DFT results

Q: What does HSE06 give for dolomite-type B2BaO6Sn?
A: The E_form is -2.5 eV atom⁻¹.

Task: estimate the r2SCAN+D4 result for BeTe in P42/mnm (+2% uniaxial strain parallel to [110]).
Answer: E_strain 1.716 meV/atom and tension-positive uniaxial stress 1.193 GPa

Task: estimate the PET-OMAD-S (machine-learned potential) result for chalcopyrite ZnGeP2 in I-42d.
Answer: E_form -0.2 eV atom⁻¹
Measurements on ZnGeP2 (I-42d) find a formation enthalpy of -96.7 kJ/mol.

Q: What does PBEsol+DMFT give for Hf4InRh in P4/mmm?
A: The theoretical band-gap energy is 0.0 eV.

Task: estimate the optB88-vdW result for Mg2Na2PSb in P4/nmm (superlattice with a 2 + 2 repeat).
Answer: E_form -0.6 eV atom⁻¹

Task: estimate the TASK result for I4KLi2Rb in Amm2 (remark: doubtful).
Answer: reciprocal of the direction-averaged inverse hole effective mass 1.136 m0

Task: estimate the r2SCAN result for Al2As3Ga2Sb in Pmm2.
Answer: CBM effective mass 0.15 m0

Q: What does PET-OMAD-S (machine-learned potential) give for AsGa6P4Sb in P3m1?
A: The G_Hill is 37.75 GPa, the Hill-averaged Young's modulus is 95.65 GPa, the c11 is 119.9 GPa, the c12 is 48.85 GPa, the c13 is 32.16 GPa and the c33 is 149.8 GPa.

Q: What does PET-OMAD-S (machine-learned potential) give for CHf3N3Nb in Pm-3m?
A: The E_form is -1.6 eV atom⁻¹.

Q: What does PET-MAD-S 1.6 (machine-learned potential) give for Fr4Na4Te3Se in I4mm (+1% uniaxial strain along [110])?
A: The E_strain is 0.189 meV/atom and the tension-positive uniaxial stress is 0.167 GPa.

Q: What does HSE06 give for Sr3Ga2SnPb in Imm2?
A: The mean density of states in a window of roughly ±0.2 eV centred on EF is 0.254 states/eV per atom, the G_Hill is 26.53 GPa, the Hill-averaged Young's modulus is 64.07 GPa, the ν_VRH is 0.207, the polycrystalline longitudinal elastic wave velocity vl is 3.629 km s⁻¹ and the polycrystalline transverse sound velocity is 2.205 km s⁻¹.

Q: What does PBEsol on HSE06 bands+SOC give for chalcopyrite AlGaN2 ((100) plane strained biaxially by +0.8%) (remark: doubtful)?
A: The one-third of the trace of the hole mobility tensor at 300 K is 48.16 cm² V⁻¹ s⁻¹, the ⟨μh⟩ in the strained plane (300 K) is 47.02 cm² V⁻¹ s⁻¹ and the component of the hole mobility tensor normal to the strained plane at 300 K is 50.44 cm² V⁻¹ s⁻¹.
As measured, Al0.5Ga0.5N (alloy, wurtzite, P63mc) has a hole mobility of 2.7 cm²/(V s) (film, 2.2e+17 carriers per cm³, p-type, Mg-doped, on AlN/sapphire template).

Q: What does PBEsol give for Co2Mg2Y in I4/mmm?
A: The E_form is 0.1 eV atom⁻¹.

Q: What does PBEsol give for CSiTi2 in R3m (remark: without LO-TO splitting)?
A: The maximum zone-center phonon frequency (no LO-TO splitting) is 655 cm⁻¹.

Task: estimate the r2SCAN result for C7Si6Sn in I-4m2.
Answer: cell volume per atom 11 Å³/atom

Q: What does HSE06 give for In4N3P in P3m1?
A: The cell volume per atom is 18 Å³/atom.